## TaCu [Cmcm]
DFT-r2SCAN results
transverse speed of sound in a polycrystal: 2.011 km/s
elastic Debye temperature: 274.8 K

## Ca2Pb4Se3S3 [P2/m]
DFT-r2SCAN results
transverse speed of sound in a polycrystal: 2.241 km/s
elastic Debye temperature: 246.8 K

## PdCu [Pmmn], on the lattice of PdAg
DFT-HSE06 results
transverse speed of sound in a polycrystal: 1.608 km/s
elastic Debye temperature: 211.0 K

## Ag3BrI2 [Imm2]
DFT-PBEsol results
transverse speed of sound in a polycrystal: 0.996 km/s
elastic Debye temperature: 106.2 K